HSE06 ΔSCF on r2SCAN+rVV10 geometries run on SiO2(101) (α-cristobalite, single SiOH: 4.9 nm⁻²), N atom (in C4H13HfN2O; bonded to 2 C and Hf; one of 2 alike) of the adsorbed product of the step O-Hf(C5H5)(NMe2)2* + H2O → O-Hf(NMe2)2(OH)* + CpH (earlier: HfCp(NMe2)3 binds at O-H and loses NMe2 as HNMe2), adsorbed at a surface density of 0.61 × 10¹⁴ per cm² (remark: not checked against measurements; the product may have lower forms) finished: N 1s binding energy shift vs. N bound to 2 C and Hf in HfCp(NMe2)3 vapor = 0.63 eV
RPBE ΔSCF on r2SCAN+rVV10 geometries run on H/Ru(0001) (1 ML, fcc hollow), N atom (in C8H25MoN4; bonded to 2 C and Mo; N-C 1.45 Å, N-Mo 2.02 Å) of reacted Mo(NMe2)4 (turned into C8H25MoN4 (with H from the slab, on Ru)), adsorbed at a surface density of 0.99 × 10¹⁴ per cm² (remark: not checked against measurements; other products may be lower) finished: core-level N 1s binding-energy shift (relative to N bonded to 2 C and Mo in gaseous Mo(NMe2)4, after adding the adsorbate-free surface's work function) = -0.55 eV
PBEsol ΔSCF on r2SCAN+rVV10 geometries run on amorphous HfO2 surface with OH at an areal density of 6.7 nm⁻², N atom (bonded to H, C and N) of intact adsorbed 1,2,4-triazole, adsorbed at a surface density of 0.84 × 10¹⁴ per cm² (remark: not checked against measurements; one small patch, and a learned potential made the glass) finished: core-level N 1s binding-energy shift (relative to N bonded to H, C and N in gaseous triazole) = -1.35 eV
PBEsol ΔSCF on r2SCAN+rVV10 geometries run on GaN(0001), with NH2 on three in four of the top Ga atoms and NH3 on the rest, surface N atom (bonded to 3 H and Ga; donating 3 H bonds to N; level with the surface's top heavy atom; one of 3 alike) (remark: its lab check passed, but had no case like this; the slab has an unscreened polarization field; the slab's own field lowers the top's lines by roughly 0.2 eV against the substrate's) finished: N 1s CLS relative to the substrate component = 2.50 eV
HSE06 ΔSCF on r2SCAN geometries run on β-Si3N4 (P63/m), Si on N's site next to Si on N's site, charge 0, on the N site with 3 Si at 1.73 Å, atom: N with 3 Si at 1.76 Å, 3.1 Å from the defect (remark: such values missed their lab check) finished: N 1s core-level shift relative to the same site in the perfect crystal = 0.35 eV, N 1s XPS chemical shift vs. the mean of all nitrogen sites in the defect-free crystal = 0.05 eV
PBEsol ΔSCF on r2SCAN+rVV10 geometries run on pristine p(2×2)-reconstructed Si(100) with buckled dimers, N atom (in C9H17HfN2; bonded to 2 C and Hf) of the adsorbed product of the step HfCp(NMe2)3 → Hf(C5H5)(NMe2)2* + NMe2*, adsorbed at a surface density of 0.85 × 10¹⁴ per cm² (remark: not checked against measurements; the product may have lower forms) finished: N 1s binding energy shift vs. N bound to 2 C and Hf in HfCp(NMe2)3 vapor = 0.40 eV
r2SCAN ΔSCF on r2SCAN+rVV10 geometries run on pristine surface of amorphous InGaZnO4, N atom (bonded to 2 H and N, and to Zn of the surface; donating an H bond to O; one of 2 alike) of intact adsorbed N2H4, adsorbed at a surface density of 0.86 × 10¹⁴ per cm² (remark: not checked against measurements; one small patch, and a learned potential made the glass) finished: N 1s CLS vs. the N site with 2 H and one N as bonded neighbors in gas-phase N2H4 = 1.61 eV, initial-state contribution to the N 1s core-level shift relative to N bonded to 2 H and N in gas-phase N2H4 = 3.58 eV, N 1s BE shift due to final-state effects (ref. N bound to 2 H and N in N2H4 vapour) = -1.97 eV
PBEsol ΔSCF on HSE06 geometries run on Si3N4 on the polar planes of Al0.25Ga0.75N, mean line of the regular N atoms inside the amorphous Si3N4 in a stack (remark: one small model of the interface; includes this model's interface dipole) finished: N 1s binding energy shift relative to the average inside the Al0.25Ga0.75N layer = 0.14 eV
HSE06 ΔSCF run on SiO2 on Si3N4 (model 2), N atom (bonded to 4 Si at 1.80 to 2.03 Å; 2.0 Å from the defect's centre; 5.5 Å into the amorphous Si3N4 from the interface) at a Si dangling bond (backed by three N) (charge +1; 6.4 Å into the amorphous Si3N4 from the interface) in a stack (remark: atoms' shifts narrowly missed their lab check; one small model of the interface) finished: N 1s BE shift (reference: mean peak position inside the amorphous Si3N4, defect absent) = 2.08 eV
r2SCAN ΔSCF on r2SCAN+rVV10 geometries run on clean Ir(111) surface, N atom (bonded to 2 C and Zr, and to Ir of the surface; one of 3 alike) of intact adsorbed ZrCp(NMe2)3, adsorbed at a surface density of 0.98 × 10¹⁴ per cm² (remark: not checked against measurements; at best metastable, as a reacted form is lower) finished: ΔEB(N 1s) relative to N bound to 2 C and Zr in CpZr(NMe2)3 vapor, vacuum-referenced by adding the adsorbate-free surface's work function = 1.50 eV, initial-state part of the N 1s shift (relative to N bonded to 2 C and Zr in gaseous ZrCp(NMe2)3, after adding the adsorbate-free surface's work function) = 3.81 eV, final-state (screening) part of the N 1s shift (relative to N bonded to 2 C and Zr in gaseous ZrCp(NMe2)3, after adding the adsorbate-free surface's work function) = -2.31 eV
r2SCAN ΔSCF on r2SCAN+rVV10 geometries run on hydroxylated monoclinic ZrO2(-111), with 4.5 bridging OH per nm², N atom (in C12H33HfN4; bonded to H, 2 C and Hf; donating an H bond to O) of reacted Hf(NEtMe)4 (turned into C12H33HfN4 (with H from the slab, on O and Zr)), coverage 0.75 per nm² (remark: not checked against measurements; other products may be lower) finished: XPS chemical shift of N 1s referenced to N bonded to 2 C and one Hf in TEMAHf vapor = 1.08 eV, N 1s core-level shift in the initial-state approximation, referenced to N bonded to 2 C and one Hf in the free Hf(NEtMe)4 molecule = 1.57 eV, final-state contribution to the N 1s core-level shift relative to N bonded to 2 C and Hf in gas-phase Hf(NEtMe)4 = -0.49 eV
PBEsol ΔSCF on r2SCAN+rVV10 geometries run on clean AlN(10-10) slab, N atom (in C4H13N2Si; bonded to 2 C and Si) of reacted SiH(NMe2)3 (split into C4H13N2Si (on Al and N) and C2H6N (on Al)), adsorbed at a surface density of 1.08 × 10¹⁴ per cm² (remark: not checked against measurements; other products may be lower) finished: chemical shift ΔEb of the N 1s core level relative to N with 2 C and one Si as bonded neighbours in an isolated HSi(NMe2)3 molecule = -0.28 eV
PBEsol ΔSCF on r2SCAN geometries run on alpha-alumina, N interstitial defect (N_i), charge +3, atom: N with 3 O at 1.42 to 1.46 Å and 2 Al at 2.19 to 2.29 Å, part of the defect (remark: such values missed their lab check; metastable, as the same atoms form a lower defect) finished: N 1s core-level shift with respect to N_O in the -1 charge state = 11.23 eV
r2SCAN ΔSCF on r2SCAN+rVV10 geometries run on clean Al(111) surface, N atom (in C2H6N; bonded to 2 C, and to Al of the surface) of the adsorbed product of the step SiMe3(NMe2) → SiMe3* + NMe2*, adsorbed at a surface density of 0.91 × 10¹⁴ per cm² (remark: not checked against measurements; the product may have lower forms) finished: N 1s binding energy plus the adsorbate-free surface's work function, minus the 1s binding energy of N bonded to 2 C and one Si in gas-phase Me3SiNMe2 = -2.25 eV, initial-state contribution to ΔEB(N 1s), referred to the vacuum level by adding the adsorbate-free slab's work function, relative to the N site with one Si and 2 C neighbors in (CH3)3SiN(CH3)2(g) = 0.47 eV, final-state contribution to the N 1s core-level shift relative to N bonded to 2 C and Si in gas-phase SiMe3(NMe2) (work function of the adsorbate-free surface added) = -2.72 eV
PBEsol ΔSCF on r2SCAN+rVV10 geometries run on (0001)-oriented 4H-SiC with a single OH attached to every outermost silicon atom, N atom (in C5H9N2, which has no bond to the surface; bonded to 3 C; one of 2 alike) of reacted 1,3-dimethylimidazol-2-ylidene (turned into C5H9N2 (with H from the slab, with no bond to the surface)), adsorbed at a surface density of 1.02 × 10¹⁴ per cm² (remark: not checked against measurements; an idealized termination; other products may be lower; less sure, as electrons probably drifted into a level that the hole pulls down) finished: core-level N 1s binding-energy shift (relative to N bonded to 3 C in gaseous IMe) = 1.61 eV
r2SCAN ΔSCF on r2SCAN+rVV10 geometries run on bare RuAl(110), N atom (bonded to H and 2 C, and to Ru of the surface) of intact adsorbed HNMe2, coverage 1.00 per nm² (remark: not checked against measurements) finished: core-level N 1s binding-energy shift (relative to N bonded to H and 2 C in gaseous HNMe2, after adding the adsorbate-free surface's work function) = -0.06 eV, initial-state part of the N 1s shift (relative to N bonded to H and 2 C in gaseous HNMe2, after adding the adsorbate-free surface's work function) = 2.77 eV, final-state (screening) part of the N 1s shift (relative to N bonded to H and 2 C in gaseous HNMe2, after adding the adsorbate-free surface's work function) = -2.83 eV
r2SCAN ΔSCF on r2SCAN+rVV10 geometries run on clean Mo(110) surface, N atom (in C4H12N2Sn; bonded to 2 C and Sn, and to Mo of the surface) of reacted Sn(NMe2)4 (split into C4H12N2Sn (on Mo) and 2 × C2H6N (on Mo)), adsorbed at a surface density of 0.89 × 10¹⁴ per cm² (remark: not checked against measurements; other products may be lower) finished: N 1s core-level shift (CLS) from N bonded to 2 C and one Sn in the isolated Sn(NMe2)4 molecule, aligned to the vacuum level by adding the adsorbate-free slab's work function = -0.31 eV, initial-state contribution to the N 1s core-level shift relative to N bonded to 2 C and Sn in gas-phase Sn(NMe2)4, after adding the work function of the adsorbate-free surface = 2.06 eV, final-state (screening) part of the N 1s shift (relative to N bonded to 2 C and Sn in gaseous Sn(NMe2)4, after adding the adsorbate-free surface's work function) = -2.37 eV